First-principles data

Ir2MgSn2 [P-3m1] / MS0 / enthalpy of formation: -0.3 eV/atom
Al5CuMoNb [Pmm2] / DFT (PBEsol) / enthalpy of formation: -0.3 eV/atom
Cu2Pt2Ti [I4/mmm] / SCAN+rVV10 / enthalpy of formation: -0.4 eV/atom
AlGaLu2O12W2 [P-3] / DFT-LDA (remark: doubtful: it includes the strain energy of another functional's geometry) / enthalpy of formation: -2.9 eV/atom
Al3BNP3 [Cm] / r2SCAN meta-GGA / enthalpy of formation: -0.5 eV/atom
ScAg2InO4 [P-3m1] / r2SCAN meta-GGA / enthalpy of formation: -1.9 eV/atom
Na2InI3 [Immm] / r2SCAN meta-GGA / enthalpy of formation: -1.3 eV/atom
NbSn2Te6 [C2/m] / HSE06 hybrid DFT (remark: doubtful: it includes the strain energy of another functional's geometry) / enthalpy of formation: -0.2 eV/atom